Computed values

Within PBE+D3(BJ), InAl3B4N8 (space group Pmm2) (remark: doubtful) is found to have a hole mass (harmonic mean over directions) of 0.810 m_e.
Within r2SCAN, Pb2AlTaO6 (space group P4/mmm) (ε_biax = +1% in the (001) plane, all other strains zero) is found to have a hole mass (harmonic mean over directions) of 0.505 m_e, an energy relative to the unstrained cell of 3.005 meV/atom and a mean in-plane stress, positive in tension of 4.558 GPa.
Within LDA, CdMnZnSe3 (space group Imm2) (remark: not the ground state; doubtful: the gap is so narrow that the bands may be inverted) is found to have a hole mass (harmonic mean over directions) of 0.153 m_e.
Within PBE, CaCl2-type CaBr2 (remark: doubtful) is found to have a hole mass (harmonic mean over directions) of 0.907 m_e.
WO3 (space group P4/nmm) (ε_biax = -1.5% in the (100) plane, all other strains zero) was studied in PBEsol (remark: doubtful), where its hole mass (harmonic mean over directions) equals 1.612 m_e.
Within PBE, Ca2TiZrO6 (space group P4/mmm) (remark: doubtful) is found to have a hole mass (harmonic mean over directions) of 1.328 m_e.
Within mBJ, Ru2Ge3 (space group P-4c2) (+1.5% biaxial strain in the (001) plane) (remark: doubtful: the gap is so narrow that the bands may be inverted) is found to have a hole mass (harmonic mean over directions) of 0.286 m_e.
Cd4HfSnO8 (space group P2/m) was studied in r2SCAN (remark: doubtful), where its hole mass (harmonic mean over directions) equals 1.498 m_e.